Simulation summary

When the reaction Rh(CH2CHCHCH2)(Cp)* → Rh(Cp)* + CH2CHCHCH2* on Rh(100) is calculated with harmonic transition-state theory on optB88-vdW//rev-vdW-DF2 (remark: the same calculation in rev-vdW-DF2 missed its lab check on barriers; it probably has a faster way to split), the log10 of the backward rate constant in s⁻¹ (300 °C, per site at unit coverages) is 1.8 and the log10 of the reaction probability per collision from the gas (300 °C) is 0.0. We ran harmonic transition-state theory on r2SCAN+rVV10//rev-vdW-DF2 on the reaction Ir(Cp)* + O* → Ir(cyclo[CCHCHCHCH])* + OH* on Ir(211) (remark: the same calculation in rev-vdW-DF2 missed its lab check on barriers; an adsorbate's ring lies on the surface, and has nearly left its metal) and found that its log10 of the backward rate constant in s⁻¹ (300 °C, per site at unit coverages) is 3.8. When HCHO* → HCO* + H* on Ru(0001) precovered with 2.9 CH₂CHCH₂/nm² (1.02 nm² of surface per periodic cell) is calculated with harmonic transition-state theory on rev-vdW-DF2 (remark: this method missed its lab check on clean surfaces' barriers; an adsorbed state may be short-lived), the log10 of the backward rate constant in s⁻¹ (300 °C, per site at unit coverages) is 8.1. We ran harmonic transition-state theory on optB88-vdW//rev-vdW-DF2 on the reaction Mo(PhEt)2* + O* → Mo(cyclo[C(CHCH3)CHCHCHCHCH])(PhEt)* + OH* on Mo(110) (PhEt: ethylbenzene) (remark: the same calculation in rev-vdW-DF2 missed its lab check on barriers; an adsorbate's ring lies on the surface, and has nearly left its metal) and found that its log10 of the backward rate constant in s⁻¹ (300 °C, per site at unit coverages) is -17.3. When the Langmuir–Hinshelwood step Si₂H₆* + Br* → SiH₃SiH₂* + HBr* on Br-precovered (7.4 Br per nm²), Si-terminated Mo₃Si(110) (1.35 nm² of surface per periodic cell) is calculated with harmonic transition-state theory on RPBE//rev-vdW-DF2 (remark: the layer rearranges into a higher form than its reference, and a lower one may exist; an adsorbed state may be short-lived; the barrier may be too low, as DFT didn't follow the whole path), the log10 of the backward rate constant in s⁻¹ (300 °C, per site at unit coverages) is -1.4. When the reaction cyclo[C(CH₃)(NCH₃)N(CH₃)SiH]* → cyclo[C(CH₃)(NCH₃)N(CH₃)Si]* + H* on Ni/Si-terminated NiSi(010) (axes b < a < c) is calculated with harmonic transition-state theory on optB88-vdW//rev-vdW-DF2 (remark: the same calculation in rev-vdW-DF2 missed its lab check on barriers; a bond is so stretched that an adsorbate may be little more than its pieces; only an estimate, as no saddle converged), the log10 of the backward rate constant in s⁻¹ (300 °C, per site at unit coverages) is 9.6. When *Si₃H₈ decomposition to *SiH₃SiH₂ + *SiH₃ over the Si-terminated (101̄2) facet of TaSi₂ already covered by 7.9 Br adatoms per nm² (1.53 nm² of surface per periodic cell) is calculated with harmonic transition-state theory on RPBE//rev-vdW-DF2 (remark: the surface itself rearranges; an adsorbed state may be short-lived; the layer has a lower arrangement that the search missed; the layer rearranges into a higher form than its reference, and a lower one may exist; may include a further rebuilding of the surface; only an estimate, as no saddle converged), the log10 of the backward rate constant in s⁻¹ (300 °C, per site at unit coverages) is 3.0. We ran harmonic transition-state theory on optB88-vdW//rev-vdW-DF2 on the reaction Al(CH3)2* → Al(CH3)* + CH3* on Al/Co-terminated CoAl(110) precovered with 14.3 Al per nm² (0.91 nm² cell) (remark: the same calculation in rev-vdW-DF2 missed its lab check on clean surfaces' barriers; no saddle, as the path falls straight to the products) and found that its log10 of the backward rate constant in s⁻¹ (300 °C, per site at unit coverages) is 3.4. We ran harmonic transition-state theory on RPBE//rev-vdW-DF2 on the dissociation of SiBr₃N(CH₃)₂* into SiBr₂N(CH₃)₂* and Br* on the Si-terminated HfSi(210) surface (lattice parameters b < c < a) (remark: a bond is so stretched that an adsorbate may be little more than its pieces; the saddle is mainly another motion than the bond's breaking) and found that its log10 of the backward rate constant in s⁻¹ (300 °C, per site at unit coverages) is -1.8. When the elementary step NH₃(ads) + Cl(ads) → NH₂(ads) + HCl(ads) on η2-CuAl(001) (Al/Cu termination, axes b < c < a) is calculated with harmonic transition-state theory on optB88-vdW//rev-vdW-DF2 (remark: the same calculation in rev-vdW-DF2 missed its lab check on barriers), the log10 of the backward rate constant in s⁻¹ (300 °C, per site at unit coverages) is 8.5. We ran harmonic transition-state theory on rev-vdW-DF2 on surface decomposition of AlI₂* to AlI* + I* on the Al termination of NiAl(100) (remark: this method missed its lab check on barriers) and found that its log10 of the backward rate constant in s⁻¹ (300 °C, per site at unit coverages) is 6.5. We ran harmonic transition-state theory on optB88-vdW//rev-vdW-DF2 on the reaction SiH₃Cl* → SiH₂Cl* + H* on Ni-terminated δ-Ni₂Si(100) (axes b < a < c) precovered with 5.7 CO per nm² (1.05 nm² of surface per periodic cell) (remark: the same calculation in rev-vdW-DF2 missed its lab check on clean surfaces' barriers; the layer rearranges into a higher form than its reference, and a lower one may exist) and found that its log10 of the backward rate constant in s⁻¹ (300 °C, per site at unit coverages) is 12.8 and its log10 of the reaction probability per collision from the gas (300 °C, if the layer doesn't block it) is 0.0.